{"formula": "amorphous Ga-Zn oxide (Ga:Zn = 2:1)", "case": "O atom (neighbours Ga at 1.85 Å (which has 4 O), Ga at 1.87 Å (5 O), Zn at 1.98 Å (4 O); 3.85 Å from the defect) at interstitial H (charge -1; as H on metal; nearest metals Ga at 1.6 Å, Ga at 2.0 Å, Ga at 2.5 Å, Ga at 3.1 Å and Zn at 3.4 Å)", "xc": "HSE06 on r2SCAN geometries", "remark": "such values missed their lab check; a learned potential made the glass; usually not the lowest form at this charge", "quadrupole coupling C_Q of ¹⁷O [MHz]": 2.84, "field-gradient asymmetry η": 0.81}